Calculated properties

RPBE on rescaled rev-vdW-DF2 geometries gives Si-terminated hexagonal MoSi₂(101̄1) slab with S in a subsurface interstitial position (1.4 × 10¹⁴ S atoms/cm², most stable position in the 2.15–4.3 Å depth range) (remark: the same calculation in rev-vdW-DF2 missed its lab check on pure metals; metastable, as a structure with a displaced host atom lies over 1 eV lower) an E_abs (S reference: H₂S(g) − H₂(g), exothermic if < 0) of 6.10 eV and an energy relative to the adsorbed state S* of 7.26 eV.

BEEF-vdW on rescaled rev-vdW-DF2 geometries predicts that interstitial boron in the subsurface region of stepped Ir(211) (1.4 boron atoms per nm², in the most stable of the sites lying up to 2.15 Å under the surface) (remark: the same calculation in rev-vdW-DF2 missed its lab check on pure metals) has an absorption energy of B relative to BH₃(g) − 3/2 H₂(g) (negative = exothermic) of -0.87 eV and an energy relative to the adsorbed state B* of 1.03 eV.

rev-vdW-DF2 gives subsurface interstitial C under the Al-terminated NiAl(100) surface (1.5 C atoms/nm², most stable site 2.15 to 4.3 Å deep) (remark: this method missed its lab check on pure metals; the clean slab may be magnetic) an energy change on absorbing C from CH₄(g) and releasing 2 H₂(g) (negative if energetically favourable) of 3.80 eV.